At the HSE06 on r2SCAN geometries level, an O atom (bonded to 3 Ga; 3.51 Å from the defect) at an O vacancy (charge 0; the missing O was bonded to 1 In and 2 Ga; nearest metals Ga at 1.4 Å, In at 1.7 Å, Ga at 2.6 Å, Ga at 3.5 Å and Ga at 3.5 Å) in amorphous oxide of In and Ga in the atomic ratio 1:5 (remark: such values missed their lab check; a learned potential made the glass; includes a lasting rearrangement of the glass) shows a ¹⁷O NMR quadrupolar coupling parameter C_Q of 5.58 MHz.
According to r²SCAN, an O atom (of a hydroxyl; neighbours In at 2.14 Å (which has 5 O), In at 2.17 Å (6 O); H at 0.966 Å; 0.97 Å from the defect) at interstitial H (charge +1; as a hydroxyl; nearest metals In at 2.8 Å, Zn at 2.8 Å, In at 2.9 Å, Ga at 3.4 Å and In at 3.7 Å) in amorphous In-Ga-Zn oxide (In:Ga:Zn = 10:1:1) (remark: such values missed their lab check; a learned potential made the glass; includes a lasting rearrangement of the glass; the sign means little, as η is near 1) has a ¹⁷O NMR quadrupolar coupling parameter C_Q of -7.00 MHz and an asymmetry parameter η of the electric field gradient tensor of 0.91.
According to LAK on r2SCAN geometries, an O atom (bonded to 2 In and 2 Ga at 1.90 to 2.44 Å) in amorphous phase of In-Ga-Zn-O with 1:4:1 cation stoichiometry (defect-free, melt-quenched sample 7) (remark: such values missed their lab check; a learned potential made the glass) has a ¹⁷O NMR quadrupolar coupling parameter C_Q of 3.54 MHz.
At the LAK on r2SCAN geometries level, an O atom (bonded to 1 Ga and 3 Zn; 3.15 Å from the defect) at an O vacancy (charge 0; the missing O was bonded to 3 Ga; nearest metals Ga at 1.5 Å, Ga at 1.9 Å, Ga at 2.1 Å, Zn at 3.2 Å and Zn at 3.6 Å) in amorphous oxide of Ga and Zn in the atomic ratio 1:1 (remark: such values missed their lab check; a learned potential made the glass; includes a lasting rearrangement of the glass; the sign means little, as η is near 1) shows a ¹⁷O NMR quadrupolar coupling parameter C_Q of -1.93 MHz.
According to HSE06 on r2SCAN geometries, an O atom (bonded to 1 In and 2 Ga; 2.38 Å from the defect) at an O vacancy (charge 0; the missing O was bonded to 3 Ga; nearest metals Ga at 1.5 Å, In at 2.2 Å, Ga at 2.8 Å, Ga at 2.9 Å and Ga at 3.4 Å) in amorphous oxide of In and Ga in the atomic ratio 1:2 (remark: such values missed their lab check; a learned potential made the glass) has a ¹⁷O NMR quadrupolar coupling parameter C_Q of 5.42 MHz.
According to r²SCAN, an O atom (bonded to 2 Ga and 1 Zn; 2.55 Å from the defect) at an O vacancy holding one H (charge +1; as H on metal; the missing O was bonded to 3 Ga and 1 Zn; nearest metals Ga at 1.7 Å, Ga at 2.1 Å, Ga at 2.3 Å, Zn at 2.8 Å and Ga at 3.5 Å) in amorphous oxide of Ga and Zn in the atomic ratio 5:1 (remark: such values missed their lab check; a learned potential made the glass) has a ¹⁷O NMR quadrupolar coupling parameter C_Q of 4.90 MHz and an asymmetry parameter η of the electric field gradient tensor of 0.72.
According to HSE06 on r2SCAN geometries, an O atom (bonded to 2 Ga and 1 Zn; 2.76 Å from the defect) at interstitial H (charge -1; as a hydroxyl; nearest metals Zn at 2.4 Å, Ga at 2.6 Å, Zn at 2.6 Å, Ga at 2.6 Å and Zn at 3.0 Å) in amorphous oxide of Ga and Zn in the atomic ratio 1:2 (remark: such values missed their lab check; a learned potential made the glass; metals trap two of the electrons, and in HSE06 such forms are almost never as stable as charge +1) has a ¹⁷O NMR quadrupolar coupling parameter C_Q of 6.00 MHz.
According to r²SCAN, an O atom (bonded to 2 In and 1 Ga; 3.74 Å from the defect) at an O vacancy with one H 4.6 Å away (charge +1; as H on metal; the missing O was bonded to 1 In and 3 Zn; the metals nearest to the vacant site are Zn at 1.9 Å, Zn at 2.3 Å, In at 2.6 Å, Zn at 2.9 Å and Ga at 3.2 Å) in a-InGaZnO4 (cooling rate 270 K/ps) (remark: such values missed their lab check; a learned potential made the glass; includes a lasting rearrangement of the glass) has a ¹⁷O NMR quadrupolar coupling parameter C_Q of 4.31 MHz and an asymmetry parameter η of the electric field gradient tensor of 0.57.
According to LAK on r2SCAN geometries, an O atom (bonded to 3 In and 1 Zn; 3.15 Å from the defect) at interstitial H (charge -1; as H on metal; nearest metals In at 1.9 Å, In at 2.0 Å, Zn at 2.7 Å, In at 3.2 Å and In at 3.4 Å) in amorphous oxide of In and Zn in the atomic ratio 5:1 (remark: such values missed their lab check; a learned potential made the glass; usually not the lowest form at this charge; the sign means little, as η is near 1) has a ¹⁷O NMR quadrupolar coupling parameter C_Q of -1.72 MHz.
At the r²SCAN level, an O atom (bonded to 2 In and 1 Ga; 3.75 Å from the defect) at interstitial H (charge +1; as a hydroxyl; nearest metals Ga at 2.2 Å, Ga at 2.5 Å, In at 2.7 Å, In at 2.8 Å and Ga at 2.8 Å) in amorphous In-Ga oxide (In:Ga = 2:1) (remark: such values missed their lab check; a learned potential made the glass) shows a ¹⁷O NMR quadrupolar coupling parameter C_Q of 5.11 MHz and an asymmetry parameter η of the electric field gradient tensor of 0.50.
According to HSE06 on r2SCAN geometries, an O atom (bonded to 2 Ga and 1 Zn; 3.14 Å from the defect) at an O vacancy holding one H (charge -1; as H on metal; the missing O was bonded to 2 Ga and 1 Zn; nearest metals Ga at 1.7 Å, Zn at 2.0 Å, Ga at 2.5 Å, Zn at 3.0 Å and Ga at 3.1 Å) in amorphous Ga-Zn oxide (Ga:Zn = 2:1) (remark: such values missed their lab check; a learned potential made the glass; metals trap two of the electrons) has a ¹⁷O NMR quadrupolar coupling parameter C_Q of 5.64 MHz.
According to r2SCAN with semicore states, an O atom (bonded to 1 In and 2 Zn at 1.88 to 2.10 Å) in amorphous oxide of In and Zn in the atomic ratio 1:3 (defect-free, melt-quenched sample 6) (remark: such values missed their lab check; a learned potential made the glass) has a ¹⁷O NMR quadrupolar coupling parameter C_Q of 2.87 MHz.
According to r²SCAN, an O atom (neighbours Ga at 1.85 Å (which has 4 O), Zn at 1.93 Å (4 O), Zn at 1.98 Å (4 O); 2.48 Å from the defect) at an O vacancy holding one H (charge -1; as H on metal; the missing O was bonded to 2 In and 1 Ga; nearest metals In at 1.9 Å, Ga at 1.9 Å, In at 2.4 Å, Zn at 2.6 Å and Zn at 3.3 Å) in amorphous phase of In-Ga-Zn-O with 2:1:3 cation stoichiometry (remark: such values missed their lab check; a learned potential made the glass; it may ionize in a larger cell; metals trap two of the electrons, and in HSE06 such forms are almost never as stable as charge +1) has a ¹⁷O NMR quadrupolar coupling parameter C_Q of 4.79 MHz and an asymmetry parameter η of the electric field gradient tensor of 0.72.
At the HSE06 on r2SCAN geometries level, an O atom (bonded to 1 In and 3 Zn; 3.80 Å from the defect) at interstitial H (charge +1; as a hydroxyl; nearest metals Zn at 2.4 Å, Zn at 2.5 Å, In at 2.7 Å, In at 2.7 Å and Zn at 3.0 Å) in amorphous In-Zn oxide (In:Zn = 1:2) (remark: such values missed their lab check; a learned potential made the glass; the sign means little, as η is near 1) shows a ¹⁷O NMR quadrupolar coupling parameter C_Q of 2.99 MHz.
According to r²SCAN, an O atom (bonded to 2 In and 1 Ga; to 3 In and 1 Ga without the defect; 2.63 Å from the defect) at interstitial H (charge -1; as a hydroxyl; nearest metals In at 2.6 Å, In at 2.7 Å, In at 2.8 Å, Zn at 3.2 Å and In at 3.2 Å) in amorphous In-Ga-Zn oxide (In:Ga:Zn = 4:1:1) (remark: such values missed their lab check; a learned potential made the glass; it may ionize in a larger cell; metals trap two of the electrons, and in HSE06 such forms are almost never as stable as charge +1) has a ¹⁷O NMR quadrupolar coupling parameter C_Q of 4.19 MHz and an asymmetry parameter η of the electric field gradient tensor of 0.54.
According to HSE06 on r2SCAN geometries, an O atom (bonded to 2 In and 2 Zn; 3.93 Å from the defect) at an O vacancy holding one H (charge +1; as H on metal; the missing O was bonded to 3 In and 1 Zn; nearest metals In at 2.1 Å, Zn at 2.4 Å, In at 2.6 Å, In at 2.7 Å and In at 3.0 Å) in amorphous oxide of In and Zn in the atomic ratio 2:1 (remark: such values missed their lab check; a learned potential made the glass; includes a lasting rearrangement of the glass) has a ¹⁷O NMR quadrupolar coupling parameter C_Q of -4.25 MHz.
At the LAK on r2SCAN geometries level, an O atom (bonded to 2 Ga; 2.99 Å from the defect) at an O vacancy holding one H (charge +1; as H on metal; the missing O was bonded to 3 Ga; nearest metals Ga at 1.9 Å, Ga at 2.2 Å, Ga at 2.2 Å, Ga at 3.2 Å and Ga at 3.4 Å) in amorphous Ga2O3 (remark: such values missed their lab check; a learned potential made the glass) shows a ¹⁷O NMR quadrupolar coupling parameter C_Q of -5.56 MHz.
At the r²SCAN level, an O atom (bonded to 2 In and 1 Zn; 3.48 Å from the defect) at interstitial H (charge +1; as a hydroxyl; nearest metals Zn at 2.3 Å, Zn at 2.4 Å, In at 2.5 Å, In at 2.7 Å and Zn at 2.9 Å) in amorphous In-Zn oxide (In:Zn = 1:5) (remark: such values missed their lab check; a learned potential made the glass) shows a ¹⁷O NMR quadrupolar coupling parameter C_Q of 4.70 MHz and an asymmetry parameter η of the electric field gradient tensor of 0.50.
At the LAK on r2SCAN geometries level, an O atom (bonded to 3 Ga; 2.21 Å from the defect) at interstitial H (charge -1; as a hydroxyl; nearest metals In at 2.7 Å, In at 2.9 Å, Ga at 3.1 Å, Ga at 3.2 Å and In at 3.2 Å) in amorphous phase of In-Ga-Zn-O with 1:2:1 cation stoichiometry (remark: such values missed their lab check; a learned potential made the glass; metals trap two of the electrons, and in HSE06 such forms are almost never as stable as charge +1; includes a lasting rearrangement of the glass) shows a ¹⁷O NMR quadrupolar coupling parameter C_Q of 4.53 MHz.
According to LAK on r2SCAN geometries, an O atom (bonded to 1 Ga and 3 Zn at 1.83 to 2.34 Å) in amorphous oxide of Ga and Zn in the atomic ratio 1:5 (defect-free, melt-quenched sample 4) (remark: such values missed their lab check; a learned potential made the glass) has a ¹⁷O NMR quadrupolar coupling parameter C_Q of 3.29 MHz.
At the HSE06 on r2SCAN geometries level, an O atom (bonded to 3 In; 3.92 Å from the defect) at an O vacancy with one H 3.2 Å away (charge -1; as H on metal; the missing O was bonded to 4 In; the metals nearest to the vacant site are In at 1.8 Å, In at 1.8 Å, In at 2.4 Å, In at 3.8 Å and In at 3.8 Å) in amorphous oxide of In and Ga in the atomic ratio 3:1 (remark: such values missed their lab check; a learned potential made the glass; metals trap two of the electrons, and in HSE06 such forms are almost never as stable as charge +1) shows a ¹⁷O NMR quadrupolar coupling parameter C_Q of 3.20 MHz.
According to LAK on r2SCAN geometries, an O atom (bonded to 1 In, 2 Ga and 1 Zn; to 1 In and 2 Ga without the defect; 3.64 Å from the defect) at an O vacancy (charge +2; the missing O was bonded to 2 Ga and 1 Zn; nearest metals Ga at 2.0 Å, Zn at 2.1 Å, Zn at 2.7 Å, Ga at 3.2 Å and Ga at 3.2 Å) in amorphous phase of In-Ga-Zn-O with 2:3:1 cation stoichiometry (remark: such values missed their lab check; a learned potential made the glass; includes a lasting rearrangement of the glass) has a ¹⁷O NMR quadrupolar coupling parameter C_Q of 3.18 MHz.
According to r2SCAN with semicore states, an O atom (bonded to 1 In and 2 Ga at 1.83 to 2.13 Å) in amorphous phase of In-Ga-Zn-O with 3:2:1 cation stoichiometry (defect-free, melt-quenched sample 3) (remark: such values missed their lab check; a learned potential made the glass) has a ¹⁷O NMR quadrupolar coupling parameter C_Q of 6.16 MHz.
According to r2SCAN with semicore states, an O atom (bonded to 1 In and 3 Zn at 1.93 to 2.15 Å) in amorphous phase of In-Ga-Zn-O with 3:1:1 cation stoichiometry (defect-free, melt-quenched sample 6) (remark: such values missed their lab check; a learned potential made the glass) has a ¹⁷O NMR quadrupolar coupling parameter C_Q of -1.51 MHz.